First-principles data

tetragonal Ca2AuCu4As3 (P-4m2, No. 115), biaxially strained by +2.4% in the (001) plane
functional: r2SCAN
remark: doubtful
strain energy Es: 5.101 meV/atom

rhombohedral Ge4Si3C (R3m, No. 160), biaxially strained by +3% in the (11-20) plane
functional: PET-OMat-S (machine-learned potential)
strain energy Es: 18.09 meV/atom
average in-plane normal stress (+ tensile, − compressive): 4.704 GPa

monoclinic Ge2S2SeTe (Pm, No. 6), +1.5% equibiaxial strain in (100), other strain components zero
functional: r2SCAN+D3(BJ)
remark: doubtful
strain energy Es: 4.786 meV/atom

rhombohedral Lu6MoO12 (R-3), -2% uniaxial strain along [0001]
functional: r2SCAN
strain energy Es: 4.484 meV/atom
uniaxial stress σ (positive in tension): -5.125 GPa

InGaP2 (P3m1), -4.5% biaxial strain in the (0001) plane
functional: GFN1-xTB (tight binding)
strain energy Es: 46.34 meV/atom
average in-plane normal stress (+ tensile, − compressive): -7.191 GPa

orthorhombic HfTi2VO8 (C222, No. 21), biaxially strained by -0.8% in the (100) plane
functional: PET-OMat-S (machine-learned potential)
strain energy Es: 0.898 meV/atom
average in-plane normal stress (+ tensile, − compressive): -1.549 GPa

orthorhombic Al3BAs3Sb (Amm2, No. 38), -3% strain along the [001] axis, no transverse cell relaxation
functional: PBEsol
strain energy Es: 7.480 meV/atom
uniaxial stress σ (positive in tension): -3.665 GPa

monoclinic Sc4As2Se3 (C2/m, No. 12), uniaxially strained by +1.5% along [010]
functional: r2SCAN
strain energy Es: 1.631 meV/atom
uniaxial stress σ (positive in tension): 1.558 GPa

cubic caesium lead chloride (Pm-3m, No. 221), +1% equibiaxial strain in (001), other strain components zero
functional: CHGNet 0.3.0 (machine-learned potential)
strain energy Es: 1.214 meV/atom
average in-plane normal stress (+ tensile, − compressive): 0.500 GPa

orthorhombic SbInO3 (Pnma, No. 62), under +1.2% shear between [010] and [001]
functional: PBEsol
strain energy Es: 0.455 meV/atom
tangential stress: 0.898 GPa

monoclinic Cd2TaN3 (C2/m, No. 12), uniaxially strained by +0.8% along [100]
functional: PBEsol
strain energy Es: 0.485 meV/atom
uniaxial stress σ (positive in tension): 1.557 GPa

Cu4Ag2PdIn3Sn2 (Pm), +1% uniaxial strain along [001]
functional: PET-MAD-S 1.6 (machine-learned potential)
strain energy Es: 0.340 meV/atom
uniaxial stress σ (positive in tension): 0.606 GPa

MnP-type palladium monogermanide, biaxially strained by -1.2% in the (001) plane
functional: SevenNet-0 (machine-learned potential)
strain energy Es: 1.112 meV/atom
average in-plane normal stress (+ tensile, − compressive): -0.895 GPa

cubic Sr6In2O (Fm-3m, No. 225), uniaxially strained by -0.5% along [111]
functional: MACE-MPA-0 (machine-learned potential)
strain energy Es: 0.133 meV/atom
uniaxial stress σ (positive in tension): -0.252 GPa

rhombohedral magnesium carbodiimide (MgCN2) (R-3m, No. 166), -1.5% equibiaxial strain in (11-20), other strain components zero
functional: MACE-MPA-0 (machine-learned potential)
strain energy Es: 5.322 meV/atom
average in-plane normal stress (+ tensile, − compressive): -5.042 GPa

monoclinic Pd3Si4 (C2/m, No. 12), biaxially strained by -1% in the (001) plane
functional: PBEsol
remark: doubtful
strain energy Es: 1.625 meV/atom

MgCd4Zn3S8 (P3m1), +1.6% uniaxial strain along [0001]
functional: MACE-MPA-0 (machine-learned potential)
strain energy Es: 1.571 meV/atom
uniaxial stress σ (positive in tension): 1.350 GPa

LaCoO3 (R-3c), -0.5% biaxial strain in the (0001) plane
functional: MS2
strain energy Es: 0.762 meV/atom
average in-plane normal stress (+ tensile, − compressive): -1.815 GPa

tetradymite-type Sb2SeTe2, biaxially strained by -1% in the (11-20) plane
functional: PET-OMAD-S+D3(BJ) (machine-learned potential)
strain energy Es: 1.250 meV/atom
average in-plane normal stress (+ tensile, − compressive): -0.747 GPa

orthorhombic Co4Ni (Immm, No. 71), biaxially strained by -1.6% in the (100) plane
functional: EAM (force field)
strain energy Es: 5.972 meV/atom
average in-plane normal stress (+ tensile, − compressive): -4.850 GPa

NaCl-type tin(II) selenide, +2.25% equibiaxial strain in (111), other strain components zero
functional: CHGNet 0.3.0 (machine-learned potential)
strain energy Es: 6.857 meV/atom
average in-plane normal stress (+ tensile, − compressive): 1.772 GPa

monoclinic ZrTi2VC4 (C2/m, No. 12), biaxially strained by -2.4% in the (001) plane
functional: GFN1-xTB (tight binding)
strain energy Es: 18.11 meV/atom
average in-plane normal stress (+ tensile, − compressive): -13.19 GPa

PbCl2-type cadmium difluoride, biaxially strained by +3% in the (010) plane
functional: SevenNet-l3i5+D3(BJ) (machine-learned potential)
strain energy Es: 8.574 meV/atom
average in-plane normal stress (+ tensile, − compressive): 3.599 GPa

trigonal InBP2 (P3m1, No. 156), biaxially strained by +1.5% in the (0001) plane
functional: PET-OMat-S (machine-learned potential)
strain energy Es: 2.769 meV/atom
average in-plane normal stress (+ tensile, − compressive): 1.639 GPa

cubic UCo4Sn (F-43m, No. 216), uniaxially strained by +0.5% along [111]
functional: PET-OMat-S (machine-learned potential)
strain energy Es: 0.151 meV/atom
uniaxial stress σ (positive in tension): 0.758 GPa

orthorhombic RuCu3Al8 (C222, No. 21), biaxially strained by +3.6% in the (010) plane
functional: PBEsol
remark: doubtful
strain energy Es: 16.16 meV/atom

tetragonal PuRh2Si2 (I4/mmm, No. 139), biaxially strained by +1% in the (100) plane
functional: MACE-MPA-0 (machine-learned potential)
remark: not the ground state
strain energy Es: 2.111 meV/atom
average in-plane normal stress (+ tensile, − compressive): 1.975 GPa

monoclinic Cd2Hg4S3Se3 (Cm, No. 8), biaxially strained by -1.6% in the (100) plane
functional: Stillinger-Weber (force field)
strain energy Es: 3.619 meV/atom
average in-plane normal stress (+ tensile, − compressive): -1.375 GPa

MnCoBi3 (Cmmm), +1.8% shear strain between [001] and [010]
functional: PET-OMat-S (machine-learned potential)
strain energy Es: 0.141 meV/atom
tangential stress: 0.082 GPa

MgMnMo2O8 (P2), +1% biaxial strain in the (010) plane, other dimensions held
functional: SevenNet-l3i5 (machine-learned potential)
strain energy Es: 2.094 meV/atom
average in-plane normal stress (+ tensile, − compressive): 2.819 GPa

hexagonal NaBeAs (P63/mmc, No. 194), biaxially strained by +2% in the (10-10) plane
functional: LDA
strain energy Es: 5.014 meV/atom
average in-plane normal stress (+ tensile, − compressive): 2.186 GPa

Cs2PoI6 (Fm-3m), +1.5% biaxial strain in the (110) plane
functional: r2SCAN+D3(BJ)
strain energy Es: 1.548 meV/atom
average in-plane normal stress (+ tensile, − compressive): 0.347 GPa